Simulation summary

Task: estimate the r2SCAN+rVV10//rev-vdW-DF2 result for CCCCC adsorbed on Al/Rh-terminated RhAl(110) (remark: the same calculation in rev-vdW-DF2 missed its lab check).
Answer: E_form using CH₄ gas and H₂ gas as references 10.81 eV

Task: estimate the RPBE//rev-vdW-DF2 result for BC on the Al/Ir-terminated (110) surface of IrAl (remark: the same calculation in rev-vdW-DF2 missed its lab check).
Answer: ΔE_form with BH₃, CH₄ and H₂ gases as the energy reference 1.81 eV

Task: estimate the rev-vdW-DF2 result for adsorbed Ru(CH₃NC(CH₂)NCH₃) on Ru(101̄1) (remark: this method missed its lab check).
Answer: formation energy ΔE_f with respect to solid ruthenium and gaseous CH₄, NH₃ and H₂ 3.48 eV

Q: What does rev-vdW-DF2 give for CH₃N(C)CHCH₂N(CH₂)CH₂ on the Al/Co-terminated (110) surface of CoAl (remark: this method missed its lab check)?
A: The ΔE_form with CH₄, NH₃ and H₂ gases as the energy reference is 6.20 eV.

Task: estimate the RPBE//rev-vdW-DF2 result for IrO(CH₂CHCHCH₂) on the (211) surface of iridium (remark: the same calculation in rev-vdW-DF2 missed its lab check).
Answer: formation energy ΔE_f with respect to solid iridium and gaseous CH₄, H₂O and H₂ 4.14 eV

Q: What does r2SCAN give for interstitial O₂ in an amorphous In–Ga–Zn oxide with atomic ratio In:Ga:Zn = 5:1:6 (at a site next to a void, relaxing in charge state 0 to triplet O₂ with one O–Zn bond of 2.27 Å and the other O not bonded to any metal, Fermi level at the CBM, relative to O₂ gas) (remark: a learned potential made the glass; not checked against measurements, and a related check on crystals missed; without dispersion; one site in one model)?
A: The defect formation energy E^f[X^q] for q = 0 is 0.57 eV, the defect formation energy E^f[X^q] for q = -1 is 0.14 eV and the defect formation energy E^f[X^q] for q = -2 is 0.01 eV.

Task: estimate the HSE06 (relaxed in HSE06) result for N on O's site in amorphous In-Ga-Zn oxide (In:Ga:Zn = 1:1:2) (at an O site originally bonded to Ga at 1.88 Å, Zn at 2.02 Å, Zn at 2.07 Å, Zn at 2.08 Å, Fermi level at the conduction band minimum, against ½N2 and ½O2) (remark: a learned potential made the glass; not checked against measurements, and a related check on crystals missed; one site in one model; may include the glass's own relaxation).
Answer: defect formation energy E^f[X^q] for q = +1 6.25 eV and defect formation energy E^f[X^q] for q = 0 4.64 eV

Q: What does rev-vdW-DF2 give for CHC(ads) on hex. MoSi₂(101̄1) (Si-term.) (remark: this method missed its lab check)?
A: The E_form using CH₄ gas and H₂ gas as references is 2.29 eV.

Q: What does DD-PBE0 give for a substitutional nitrogen impurity (N_O) in amorphous InGaZnO₄ (site bonds in the undoped host: Ga–O 1.84 Å, Zn–O 1.96 Å, In–O 2.19 Å, E_F = E_VBM + E_g, atomic references ½N₂ and ½O₂) (remark: a learned potential made the glass; not checked against measurements, and a related check on crystals missed; a single hole may be bound too weakly; one site in one model)?
A: The defect formation energy E^f[X^q] for q = 0 is 4.46 eV.

Task: estimate the rev-vdW-DF2 result for OH adsorbed on Al/Sc-terminated Al3Sc(111) (remark: this method missed its lab check).
Answer: E_form using H₂O gas and H₂ gas as references -1.51 eV

Q: What does HISS give for N vacancy close to the Si(001)/Si₃N₄ interface (0.1 Å into the Si from interface 1, at a site bonded to 3 Si, Fermi level at the VBM of Si, against N2 molecules) (remark: one site in one model; not checked against measurements)?
A: The E^f (q = +1) is 3.39 eV, the E^f (q = 0) is 3.93 eV and the E^f (q = -1) is 5.10 eV.

Q: What does r2SCAN+rVV10//rev-vdW-DF2 give for Ru(CH3C(CH)C(CH2)CH3) adsorbed on Ru/Si-terminated CsCl-type RuSi(110) (remark: the same calculation in rev-vdW-DF2 missed its lab check)?
A: The formation energy, ΔE_form, using solid Ru, CH₄ gas and H₂ gas as references is 6.42 eV.